Simulation summary

## amorphous In-Zn-O with In:Zn = 1:5, In atom (neighbours O at 2.06, 2.14, 2.14 and 2.27 Å; H at 1.81 Å; nearest metal Zn at 3.00 Å; 1.81 Å from the defect) at an O vacancy holding one H (charge 0; as H on metal; the missing O was bonded to 3 In; nearest metals In at 2.1 Å, In at 2.2 Å, In at 2.8 Å, In at 3.5 Å and Zn at 3.6 Å)
LAK on r2SCAN geometries results
remark: not checked against measurements; a learned potential made the glass; it may ionize in a larger cell; the isotropic part lacks core polarization; this form is never the stable one in HSE06
isotropic part of the ¹¹⁵In hyperfine tensor: -36.5 MHz
¹¹⁵In hyperfine interaction along the principal axis of weakest coupling: -23.7 MHz
¹¹⁵In hyperfine coupling tensor principal component (intermediate in magnitude): -42.5 MHz
¹¹⁵In hyperfine coupling tensor principal component (largest in magnitude): -43.3 MHz

## a-InGaZnO (In:Ga:Zn = 4:1:1), In atom (neighbours O at 2.03, 2.19, 2.24, 2.31 and 2.39 Å; nearest metal Ga at 3.26 Å; 1.79 Å from the defect) at an O vacancy with one H 4.0 Å away (charge 0; as H on metal; the missing O was bonded to 3 In and 1 Ga; the metals nearest to the vacant site are In at 1.8 Å, In at 1.9 Å, In at 2.5 Å, In at 3.3 Å and In at 3.4 Å)
HSE06 on r2SCAN geometries results
remark: not checked against measurements; a learned potential made the glass; it may ionize in a larger cell; this method's Ga and In couplings were 30 to 70% too small in two measured radicals; the isotropic part lacks core polarization; this form is never the stable one in HSE06
isotropic part of the ¹¹⁵In hyperfine tensor: 1711 MHz
¹¹⁵In hyperfine interaction along the principal axis of weakest coupling: 1660 MHz
¹¹⁵In hyperfine coupling tensor principal component (intermediate in magnitude): 1665 MHz
¹¹⁵In hyperfine coupling tensor principal component (largest in magnitude): 1809 MHz

## amorphous In-Ga-O with In:Ga = 1:2, In atom (neighbours O at 2.11, 2.14, 2.20, 2.24 and 2.32 Å; H at 1.87 Å; nearest metal Ga at 3.02 Å; 1.87 Å from the defect) at an O vacancy with one H 2.5 Å away (charge 0; as H on metal; the missing O was bonded to 1 In and 3 Ga; the metals nearest to the vacant site are Ga at 1.8 Å, Ga at 2.0 Å, Ga at 2.3 Å, In at 2.6 Å and Ga at 3.2 Å)
LAK on r2SCAN geometries results
remark: not checked against measurements; a learned potential made the glass; the isotropic part lacks core polarization; this form is never the stable one in HSE06
isotropic part of the ¹¹⁵In hyperfine tensor: -56.5 MHz
¹¹⁵In hyperfine interaction along the principal axis of weakest coupling: -51.0 MHz
¹¹⁵In hyperfine coupling tensor principal component (intermediate in magnitude): -58.3 MHz
¹¹⁵In hyperfine coupling tensor principal component (largest in magnitude): -60.1 MHz

## low-density a-InGaZnO4 (ρ = 5.24 g/cm³), In atom (neighbours O at 2.05, 2.09 and 2.14 Å; nearest metal Zn at 3.03 Å; 3.3 Å from the defect) with the most spin in its sphere at an O vacancy holding one H (charge 0; as H on metal; the missing O was bonded to 2 In and 2 Zn; nearest metals Zn at 1.8 Å, Zn at 2.0 Å, Ga at 3.3 Å, In at 3.3 Å and In at 3.4 Å)
DFT-r2SCAN results
remark: not checked against measurements; a learned potential made the glass; it may ionize in a larger cell; this method's Ga and In couplings were 30 to 70% too small in two measured radicals; the isotropic part lacks core polarization; this form is never the stable one in HSE06
isotropic part of the ¹¹⁵In hyperfine tensor: 5192 MHz
¹¹⁵In hyperfine interaction along the principal axis of weakest coupling: 5120 MHz
¹¹⁵In hyperfine coupling tensor principal component (intermediate in magnitude): 5125 MHz
¹¹⁵In hyperfine coupling tensor principal component (largest in magnitude): 5330 MHz